## MgAu2Al (P6_3/mmc, No. 194)
r2SCAN results
electron-phonon resistivity at 300 K: 5.8 micro-ohm cm

## BaRh2Sn (R-3m, No. 166)
HSE06 results
density of states N(E) averaged over approximately EF ± 0.2 eV: 0.393 states/eV per atom
⟨vF⟩: 6.070 10⁵ m/s

## AlB2-type magnesium diboride, +3% shear strain between [1-100] and [11-20]
LDA results
density of states N(E) averaged over approximately EF ± 0.2 eV: 0.234 states/eV per atom
⟨vF⟩: 8.337 10⁵ m/s

## Ba2NiZnAs2 (P-6m2, No. 187)
optB86b-vdW results
remark: doubtful: it includes the strain energy of another functional's geometry
enthalpy of formation: -0.78 eV per atom